Simulation summary

Task: estimate the DD-PBE0 on HSE06 geometries result for a pair made of Zr incorporated on the Al sublattice and C incorporated on the N sublattice in AlN (charge +1, spin 1/2, about C3v symmetry, nucleus: N with 4 Al at 1.89 to 1.90 Å, 2.94 Å from the atom with the most spin, mean of 3 alike).
Answer: isotropic ¹⁴N hfcc 5.12 MHz, axial part b of the ¹⁴N hyperfine interaction (A∥ = a_iso + 2b) 2.87 MHz and spin-up minus spin-down electron count in the atom's Voronoi cell 0.051 electrons